crystal; space group; system; method; remark; result
ZnSiN2; I-42d; -2% biaxial strain in the (110) plane; HISS; -; lowest optical phonon at the zone centre (negative if imaginary) 197.1 cm⁻¹
trigonal HgCd₃S₂Te₂; P3m1; ε_[0001] = +2%, uniaxial; Stillinger-Weber (force field); without LO-TO splitting; highest zone-center phonon frequency 347 cm⁻¹
orthorhombic GaIn₄P₄As; Imm2; -; GFN1-xTB (tight binding); -; "shear modulus (Hill average) 24.71 GPa; Young's modulus (Hill average) 65.98 GPa; Poisson's ratio (Hill average) 0.335; Vickers hardness (empirical estimate) 3.731 GPa; longitudinal speed of sound in a polycrystal 4.609 km/s; transverse speed of sound in a polycrystal 2.294 km/s"
monoclinic SnHfSr₂O₆; C2/m; cell parameters taken from Sr₂TiSnO₆; r²SCAN; -; static dielectric constant 16.7
monoclinic BiInS₃; C2/m; -; PET-OMAD-S+D3(BJ) (machine-learned potential); -; lowest optical phonon at the zone centre (negative if imaginary) 21.60 cm⁻¹
tetragonal Al₄GaP₅; I4̄; -0.5% (110) biaxial strain; HSE06; -; calculated band gap 2.23 eV
trigonal YCdRbCl₆; P312; -; PBEsol; -; "shear modulus (Hill average) 5.67 GPa; Young's modulus (Hill average) 15.05 GPa; elastic constant C11 30.52 GPa; elastic constant C12 16.27 GPa; elastic constant C13 10.54 GPa; elastic constant C33 13.02 GPa"
monoclinic Sr₂P₂O₇; C2/m; [001], [010] shear strain component = +2.25%; HSE06+BSE; -; "binding energy of the lowest direct exciton 0.964 eV; energy of the lowest bright exciton 6.027 eV; refractive index at 589 nm with excitons 1.701"
rhombohedral AuCs₂F; R3̄m; -; r2SCAN-L; -; formation energy -1.53 eV per atom
CaSn2As; P4/mmm; -; SOGGA; -; lowest optical phonon at the zone centre (negative if imaginary) 57.21 cm⁻¹
orthorhombic Bi₄Se₃O₄; Amm2; -; r²SCAN; without LO-TO splitting; highest zone-center phonon frequency 418 cm⁻¹
orthorhombic In₂AlN₃; Imm2; -; PBEsol; -; "shear modulus (Hill average) 70.35 GPa; Young's modulus (Hill average) 183.3 GPa; Poisson's ratio (Hill average) 0.303; Vickers hardness (empirical estimate) 10.62 GPa; longitudinal speed of sound in a polycrystal 6.399 km/s"
tetragonal CoCeGe₃; I4mm; ε_[100] = -0.5%, uniaxial; r²SCAN; -; lowest optical phonon at the zone centre (negative if imaginary) 103.5 cm⁻¹
monoclinic Bi₂BaS₃O₃; Cm; -; HSE06; -; "mean distance from O to its 2 nearest neighbours 2.142 Å; mean distance from S to its 2 nearest neighbours 2.563 Å"
tetragonal Ti₃La₆O₂; I4/mmm; -; LDA; -; density of states within about 0.4 eV of the Fermi level 1.259 states/eV per atom
Y2MoAl3; R-3m; -; PBEsol; -; formation energy -0.39 eV per atom
Cs2TlCl5; I4mm; -; r2SCAN+D4; -; hole mass (harmonic mean over directions) 2.226 m_e
monoclinic Ga₂Cs₂As₂O; C2/m; -; PBEsol; doubtful; "mean electronic relative permittivity 7.299; long-wavelength refractive index (mean over directions) 2.702"
tetragonal Pt₈W; I4/mmm; -; LDA; -; volume 14.9 Å³ per atom
monoclinic Ca₃SrSe₈; P2; -; PET-OMat-S (machine-learned potential); -; volume 27.4 Å³ per atom
orthorhombic AlAu₂; Cmc2₁; -; r²SCAN; -; "lattice constant a 3.377 Å; lattice constant b 8.894 Å; lattice constant c 6.883 Å; density 13.52 g/cm³; mean distance to the nearest neighbour 2.657 Å"
orthorhombic Si₃C; Pmn2₁; -1.5% equibiaxial strain in (100), other strain components zero; PBEsol; -; "mean distance to the nearest neighbour 1.902 Å; shortest distance from Si to its first shell of neighbours 1.881 Å; longest distance from Si to its first shell of neighbours 1.942 Å"
CaZr2Ir2; Fmmm; -; r2SCAN+SOC; -; density of states within about 0.4 eV of the Fermi level 0.613 states/eV per atom
CsCl-type AlRh; -; -1% (110) biaxial strain; PBEsol; -; lowest optical phonon at the zone centre (negative if imaginary) 283.8 cm⁻¹